HSE06 ΔSCF on r2SCAN+rVV10 geometries run on non-crystalline SiO2 carrying 4.1 OH per nm² of surface, C atom (in C3H9OSi; bonded to 2 H, O and C) of the adsorbed product of the step O-H* + SiHMe(OEt)2 → O-SiHMe(OEt)* + EtOH, areal coverage of 0.69 per square nanometer (remark: its lab check passed, but had no case like this; one small patch, and a learned potential made the glass; the surface is metastable, as it has a lower form; the product may have lower forms) finished: C 1s BE (vs. E_vac of the adsorbate-free surface, one-point calibration to experiment) = 292.18 eV
r2SCAN molecular dynamics run on Si(100)-(2×1):H with one H per dimer Si atom, one impact of a neutral 50 eV Ar atom, incident at 55° from the normal, on a line that passes 1.07 Å from H 1.4 Å above the top and 1.85 Å from Si at the top, slab at 0 K, depths below the host's highest atom, negative above it (remark: one trajectory, not a mean) finished: kinetic energy of the projectile at t = 27.7 fs = 39.96 eV, kinetic energy of the projectile at t = 32.4 fs = 34.92 eV, kinetic energy of the projectile at t = 41 fs = 17.41 eV, kinetic energy of the projectile at t = 53.2 fs = 10.14 eV, kinetic energy of the projectile at t = 96.1 fs = 5.03 eV, kinetic energy of the projectile at t = 134.6 fs = 4.58 eV
r2SCAN+rVV10 run on unsupported w-AlN(0001) film (P6_3mc, 7 cation layers), p(2×2), +P face capped with 3 OH⁻ and −P face with 3 H⁺, 1 Sc on Al sites per 33 Å², dopants in the top cation layer of the +P face (remark: this method missed its lab check; includes a lasting rearrangement of the host) finished: segregation energy from the film center, negative if favorable = -2.001 eV per Sc
r²SCAN run on hexagonal lanthanum oxide, Fe(La), total magnetization (μB): 6 for q = +3, 7 for q = +2, metastable minimum for q = +3 (remark: the same atoms are lower as another defect; may be a broken-symmetry spin state; the spin is unsure; a lower electronic state was found; from an extrapolated curve; such barriers missed their lab check, and real ones can be far lower) finished: Marcus-theory energy barrier to electron capture, initial charge +3 = 1.96 eV
HSE06 band edges on the r2SCAN+rVV10 line-up run on short-circuited Ir/o-Hf0.5Zr0.5O2/Ir heterostructure (polar Pca2_1 phase, all layers (111)-oriented), 6 cation planes thick, ordered alloy, fcc Ir strained to fit the film, abrupt single-domain model, polarization counted from cubic fluorite, with 1/2 O removed and 1/2 F added for each outermost cation at its top interface, polarized toward the top interface (remark: this method missed its lab check) finished: electron SBH at the interface on the tail side of the polarization vector = 2.50 eV, electron Schottky barrier height with polarization pointing toward the interface = 2.48 eV, hole barrier Φ_h at the interface with negative bound polarization charge = 3.21 eV, Φ_p (P pointing toward the interface) = 3.24 eV
HSE06-D3(BJ) on r2SCAN+rVV10 geometries run on individual H atom on a suspended single-layer h-BN membrane with an isolated nitrogen monovacancy, at the permeation transition state, relaxed defect with two inequivalent sides, one labeled upper finished: calculated zone-center energy gap in a periodic sheet of 71 atoms = 3.62 eV
r²SCAN run on RuSi (ruthenium monosilicide) (Pm-3m), beryllium diffusion by exchange with a vacancy, on the Ru sublattice, in a pair with one Ru vacancy (remark: this method missed its lab check; an upper bound) finished: extrinsic diffusion activation energy (fixed vacancy concentration) = 3.27 eV
HSE06 run on one water molecule incorporated either molecularly or dissociatively (two OH) in amorphous InZnO of composition In:Zn = 1:3, n-type conditions (E_F at the CBM), referenced to water vapour (remark: a learned potential made the glass; not checked against measurements, and a related check on crystals missed; without dispersion) finished: standard deviation over sites beside voids of the formation energy, charge 0, as two hydroxyls = 0.32 eV
r2SCAN on HSE06 geometries run on HfO2 (hafnium oxide) (Pca21), Si(Hf)–Zr(Hf) center, charge -1, spin 1/2, about C1 symmetry, nucleus: O with 1 Si at 1.68 Å and 2 Hf at 2.17 to 2.22 Å, 1.68 Å from the atom with the most spin (remark: the electron may be partly the host's own; the sign means little, as η is near 1) finished: ¹⁷O quadrupole coupling constant = 3.09 MHz
PBEsol on HSE06 geometries run on 4H-silicon carbide (P63mc), F(C)–Ti(Si) center, 4H polytype, charge 0, spin 1/2, on the hexagonal site of Si and the quasi-cubic site of C, about Cs symmetry, nucleus: Si with 4 C at 1.88 to 1.90 Å, 5.21 Å from the atom with the most spin, mean of 2 alike finished: net unpaired spin inside the atomic Voronoi polyhedron = 0.014 electrons
ωB97M-V without VV10//ωB97X-D3(BJ) run on gaseous Pt(NH2)(acac), name: (acetylacetonato)(amido)platinum finished: dipole moment μ = 1.79 D
RPBE//r2SCAN+rVV10 run on hydroxylated m-ZrO2 ((-111)) with surface densities of 2.3 terminal OH, 2.3 bridging OH and 2.3 H2O per nm², reaction O-H* + Ti(NMe2)4 → O-Ti(NMe2)3* + HNMe2 (first ligand exchange), lateral cell area of 1.33 nm² (remark: r2SCAN+rVV10 missed its lab check on barriers; a barrierless path may exist; a lower path may exist) finished: barrier height referenced to the adsorbed state = -0.09 eV, E_TS relative to separated reactants = 0.58 eV, E_a,rev (from adsorbed products) = -0.27 eV, effective energy barrier including the desorption step (largest climb from any state to any later state) = 0.85 eV